formula & symmetry & theory & remark & m_e* [mₑ] \\
\hline
ordered Ba0.5Sr0.5I0.5Cl1.5 & R3m, No. 160 & DFT (PBEsol) & - & 0.36 \\
BaSn2S3 & I4/mmm & MN15-L & - & 0.16 \\
ZrHf2S2Se4 & P3m1, No. 156 & r²SCAN+D3(BJ) & - & 0.63 \\
Li2SrSe2 & P-3m1, No. 164 & mBEEF & - & 0.65 \\
Ga3AlBN5 & R3m, No. 160 & r2SCAN meta-GGA & - & 0.26 \\
BaCdOSe & P63mc & r2SCAN meta-GGA & - & 0.22 \\
HfSnGe2O8 & Pmmm, No. 47 & r²SCAN+rVV10 & - & 0.30 \\
MgBi2F8 & C2/m, No. 12 & r2SCAN meta-GGA & - & 1.23 \\
RbBa2TaO5 & Immm, No. 71 & r²SCAN+D3(BJ) & - & 1.28 \\
Sr2ZnO2I2 & C2/m, No. 12 & r2SCAN meta-GGA & - & 0.35 \\
MgHg2ZnTe4 & R3m & r²SCAN+D3(BJ)-ATM & - & 0.05 \\
B3Al4P3As4 & R3m, No. 160 & r²SCAN+rVV10 & doubtful & 0.32 \\
ordered In0.5Ga0.5Se & P21/m, No. 11 & r2SCAN meta-GGA & - & 0.37 \\
Ba2Mg2O2SeTe & P3m1, No. 156 & r²SCAN+D3(BJ) & - & 0.30 \\
CsNaMg2AsP & Imm2 & r2SCAN meta-GGA & - & 0.21 \\
ScAgSe2 & P-421m, No. 113 & DFT (PBEsol) & - & 0.71 \\
Ag2ZnGeSe3S & Cm, No. 8 & HSE06 hybrid DFT & - & 0.13 \\
Rb4OSe & P4/mmm, No. 123 & DFT-LDA & - & 0.32 \\
In3TeS2 & C2/m, No. 12 & HSE06+D3(BJ) & - & 0.15 \\
FrKBr2 & R-3m, No. 166 & TASK & - & 0.43 \\
Cs2KOBr & P4/mmm & r2SCAN meta-GGA & - & 0.40 \\
Cs5CuAs2 & R-3m, No. 166 & DFT-LDA & - & 0.21 \\
LiGePSe & R3m, No. 160 & HSE12s & - & 0.13 \\
SrCa2F6 & P-31m, No. 162 & DFT (PBEsol) & - & 0.57 \\
ordered Sn0.25Si0.75O2 & Pmmm, No. 47 & DFT-LDA & - & 0.38 \\
ordered Al1.5Ga2.5CO4 & P1, No. 1 & r²SCAN+D4 & - & 0.34 \\
CdPb3Se3Te & R3m, No. 160 & r2SCAN meta-GGA & - & 0.26 \\
Ag2ZrF6 & P-31m, No. 162 & DFT (PBEsol) & - & 0.63 \\
In2AsPSe8 & P1, No. 1 & r²SCAN+D3(BJ) & - & 0.57 \\
ordered In0.8Al0.2P & I-4m2, No. 119 & r2SCAN meta-GGA & - & 0.12 \\
Lu2YBiO6 & R3, No. 146 & rev-vdW-DF2 & - & 1.27 \\
Ag2B2S3Se & C2 & DFT (PBEsol) & - & 0.36 \\